Calculated properties

compound	space group	system	functional	remark	result
TaW4MoN6	P3m1	-	HSE	-	density of states within about 0.4 eV of the Fermi level 0.537 states/eV per atom
La2Au4GaGe3	P-4m2	silicon substituting for gallium, 1 in 4	HSE	-	density of states within about 0.4 eV of the Fermi level 0.296 states/eV per atom
MgV2O4	I41/amd	-	HSE	not the ground state; doubtful: the cell's symmetry or starting geometry may have kept it from a lower structure	density of states within about 0.4 eV of the Fermi level 0.015 states/eV per atom
cubic perovskite strontium ferrate(IV)	-	manganese substituting for iron, 1 in 8	vdW-DF2	-	density of states within about 0.4 eV of the Fermi level 0.323 states/eV per atom; spin polarisation near the Fermi level -25.97 %; net spin moment of the cell 26.36 μB; largest spin moment on one atom 2.728 μB
BaIrAl2In2	Pmc21	-	r²SCAN	-	density of states within about 0.4 eV of the Fermi level 0.281 states/eV per atom; energy of mixing from BaIrIn4 and BaIrAl4 in the Pmma structure 74.70 meV/atom
Y4AgIn	P4/mmm	-	r2SCAN+SOC	-	density of states within about 0.4 eV of the Fermi level 1.141 states/eV per atom
Nb2Fe	I4/mmm	neutral Fe vacancy, 27-atom cell	HSE	-	density of states within about 0.4 eV of the Fermi level 0.541 states/eV per atom; spin polarisation near the Fermi level 11.22 %; net spin moment of the cell 6.63 μB; largest spin moment on one atom 2.559 μB
MoVSe2Te2	P-6m2	antimony substituting for vanadium, 1 in 4	rev-vdW-DF2	-	density of states within about 0.4 eV of the Fermi level 0.471 states/eV per atom; spin polarisation near the Fermi level 4.90 %; net spin moment of the cell 2.79 μB; largest spin moment on one atom 0.991 μB
AmSb (americium monoantimonide)	R-3m	lead substituting for antimony, 1 in 14	r²SCAN	-	density of states within about 0.4 eV of the Fermi level 1.828 states/eV per atom; net spin moment of the cell 0.000 μB; largest spin moment on one atom 6.527 μB
IrPt7	Fm-3m	neutral Ir-on-Pt antisite (next to 2 Ir and 10 Pt), 32-atom cell	HSE	-	density of states within about 0.4 eV of the Fermi level 1.155 states/eV per atom
IrB (iridium monoboride)	Cmcm	copper substituting for iridium, 1 in 16	r²SCAN	-	density of states within about 0.4 eV of the Fermi level 0.207 states/eV per atom
LiRaAgAs2	I-4m2	Pb substituting for As, 1 in 10	r²SCAN	-	density of states within about 0.4 eV of the Fermi level 0.184 states/eV per atom
Ti2Ru3RhAl2	Pmm2	neutral rhodium vacancy, 32-atom cell	rVV10	-	density of states within about 0.4 eV of the Fermi level 0.378 states/eV per atom
Ba2LaTi2O7	I4/mmm	-	HSE12	-	density of states within about 0.4 eV of the Fermi level 0.186 states/eV per atom
CuIn2	I41/acd	neutral Cu vacancy, 24-atom cell	DFT-LDA	-	density of states within about 0.4 eV of the Fermi level 0.339 states/eV per atom
Co2In3	P-3m1	-	r²SCAN	-	density of states within about 0.4 eV of the Fermi level 0.702 states/eV per atom; spin polarisation near the Fermi level -56.32 %; largest spin moment on one atom 1.181 μB
Zr4PdAg	P4/mmm	-	r2SCAN+SOC	-	density of states within about 0.4 eV of the Fermi level 0.591 states/eV per atom
Ti6Ir7Al16	Fm-3m	rhodium substituting for iridium (site 2 of 2), 1 in 7	HSE	-	density of states within about 0.4 eV of the Fermi level 0.395 states/eV per atom
MgSc2In	Pmmm	neutral native magnesium interstitial, 32-atom cell	HSEsol	-	density of states within about 0.4 eV of the Fermi level 0.560 states/eV per atom
La2Rh4AuAs3	P-4m2	-	r2SCAN+SOC	doubtful: the average over energy may be far from the value at the Fermi level itself, and can even change the other way	density of states within about 0.4 eV of the Fermi level 0.560 states/eV per atom
SnGe2	I41/amd	arsenic substituting for tin, 1 in 10	GGA-PBEsol	-	density of states within about 0.4 eV of the Fermi level 0.164 states/eV per atom
Hf4C3S	R-3m	neutral hydrogen interstitial defect, 32-atom cell	HSE	-	density of states within about 0.4 eV of the Fermi level 0.204 states/eV per atom
HfZrTa2Se8	-	neutral selenium vacancy (next to 1 Ta and 2 Zr) in a sheet, 36-atom cell	GGA-PBEsol	-	density of states within about 0.4 eV of the Fermi level 0.321 states/eV per atom
SrNiCuZn	R3m	Al substituting for Zn, 1 in 8	HSE	-	density of states within about 0.4 eV of the Fermi level 0.384 states/eV per atom